Simulation summary

Formula; Space group; System; Functional; Remark; Conduction band minimum below the vacuum level [eV]
ScI3; R-3; sheet, 2 layers; HSE06+D3; -; 3.64
ScSb3Se4Te2; Pm; sheet, 1 layer; HSE06+D3; doubtful; 3.62
Mg4CdTe5; R3m; (11-20) surface, 9.1 Å film; HLE16; -; 3.99
(110) wolframite-type MgMoO4 surface; -; t_film = 7.2 Å; HSE06; -; 4.19
Mg3Hg2Se5; I-4m2; (100) surface, 6.4 Å film; PBEsol; -; 4.16
(100) KLiZnO2 surface; C2/m; t_film = 9.3 Å; HSE06; -; 0.97
(100) PtSiS surface; Pca21; t_film = 8.6 Å; PBEsol; -; 4.79
MgCdZnS3; P63mc; (10-10) surface, 6.9 Å film; HSE03; -; 3.82